Computed values

Q: What does r²SCAN+U give for MnPdF4 (space group Cmmm)?
A: The density ρ is 4.84 g/cm3.